Computed values

formula & symmetry & method & formation energy from the elements [eV atom⁻¹] \\
\hline
nickel indium tin antimonide (Ni$_{4}$In$_{3}$Sn$_{2}$Sb) & P3m1 & PET-OMat-S (machine-learned potential) & -0.1 \\